compound; case; theory; remark; ⁶⁷Zn quadrupolar coupling constant C_Q [MHz]; quadrupolar asymmetry parameter η_Q
low-density a-InGaZnO4 (ρ = 5.53 g/cm³); "Zn atom (bonded to 4 O; 3.67 Å from the defect) at an O vacancy holding one H (charge -1; as H on metal; the missing O was bonded to 1 In, 1 Ga and 2 Zn; nearest metals Zn at 1.9 Å, Ga at 1.9 Å, In at 2.3 Å, Zn at 2.4 Å and Ga at 3.5 Å)"; DFT (r2SCAN); "such values missed their lab check; a learned potential made the glass; it may ionize in a larger cell; metals trap two of the electrons, and in HSE06 such forms are almost never as stable as charge +1"; 19.5; 0.14